| Formula | Space group | System | Method | Result |
|---|---|---|---|---|
| Al4P2AsSb | Pmm2 | in the Ga4P2AsSb lattice | GGA-PBE | mean NN distance 2.464 Å; ⟨d_NN⟩ (Al site, 4-fold coordination) 2.490 Å |
| Sn4PtSe10 | P-3m1 | +3% strain along [11-20], no Poisson relaxation | r2SCAN+rVV10 | mean NN distance 2.670 Å; smallest first-neighbour distance of platinum 2.534 Å; longest center-to-vertex distance in the Pt coordination polyhedron 2.557 Å |
| Hf2Sn2SeS7 | P1 | under biaxial strain of +1.5% in the (001) plane, other dimensions fixed | GGA-PBEsol | mean NN distance 2.564 Å; smallest first-neighbour distance of sulfur 2.516 Å; longest center-to-vertex distance in the S coordination polyhedron 2.903 Å |
| TiNb5C3N3 | Cm | under biaxial strain of -2.4% in the (010) plane, other dimensions fixed | GGA-PBE | mean NN distance 2.139 Å; smallest first-neighbour distance of niobium 2.101 Å; longest center-to-vertex distance in the Nb coordination polyhedron 2.243 Å |
| ScGaAlN3 | P3m1 | applied [1-100]–[11-20] shear of +3.6% | GGA-PBE | mean NN distance 2.100 Å; smallest first-neighbour distance of scandium 2.194 Å; longest center-to-vertex distance in the Sc coordination polyhedron 2.218 Å |
| Al8P3As2Sb3 | P3m1 | in the Ga8P3As2Sb3 lattice | GGA-PBE | mean NN distance 2.485 Å; ⟨d_NN⟩ (Al site, 4-fold coordination) 2.533 Å |
| Mg4H7F | Amm2 | -1.5% strain along [010], no Poisson relaxation | GGA-PBEsol | mean NN distance 1.917 Å; smallest first-neighbour distance of hydrogen 1.902 Å; longest center-to-vertex distance in the H coordination polyhedron 1.963 Å |
| LiPdGa2 | Fm-3m | under biaxial strain of +2.4% in the (001) plane, other dimensions fixed | GGA-PBEsol | mean NN distance 2.681 Å; smallest first-neighbour distance of palladium 2.681 Å; longest center-to-vertex distance in the Pd coordination polyhedron 2.681 Å |
| ordered Cd0.5Zn0.5H2 | Cmmm | in the MgZnH4 lattice | GGA-PBE | mean NN distance 1.811 Å; ⟨d_NN⟩ (Cd site, 6-fold coordination) 1.988 Å |
| GaSe | - | sheet, +0.8% uniaxial strain along a shortest lattice vector | GGA-PBEsol | mean NN distance 2.455 Å; height difference Δz between the highest and lowest atoms 4.800 Å; smallest first-neighbour distance of selenium 2.468 Å; longest center-to-vertex distance in the Se coordination polyhedron 2.474 Å; transverse in-plane strain ε_trans -0.201 % |
| C5Si7 | P3m1 | applied [1-100]–[0001] shear of +1.8% | GGA-PBEsol | mean NN distance 1.852 Å; smallest first-neighbour distance of silicon 1.880 Å; longest center-to-vertex distance in the Si coordination polyhedron 1.930 Å |
| In5NAs4 | R3m | +6.75% shear strain between [0001] and [1-100] | r2SCAN meta-GGA | mean NN distance 2.488 Å; smallest first-neighbour distance of indium 2.163 Å; longest center-to-vertex distance in the In coordination polyhedron 2.645 Å |
| Cd2SeSO8 | Amm2 | in the Cu2SeSO8 lattice | GGA-PBEsol | mean NN distance 1.663 Å; ⟨d_NN⟩ (Cd site, 6-fold coordination) 2.192 Å |
| NbSiC2 | R3m | applied [11-20]–[1-100] shear of +1.8% | GGA-PBE | mean NN distance 1.962 Å; smallest first-neighbour distance of carbon 1.920 Å; longest center-to-vertex distance in the C coordination polyhedron 2.060 Å |
| SnSe | - | sheet, +2% biaxial strain in its plane | GGA-PBEsol | mean NN distance 2.685 Å; height difference Δz between the highest and lowest atoms 2.697 Å; smallest first-neighbour distance of tin 2.685 Å; longest center-to-vertex distance in the Sn coordination polyhedron 3.207 Å |
| α-Ga4GeO8 | C2/m | +2% biaxial strain in the (010) plane, other dimensions held | GGA-PBEsol | mean NN distance 1.878 Å; smallest first-neighbour distance of gallium 1.837 Å; longest center-to-vertex distance in the Ga coordination polyhedron 2.134 Å |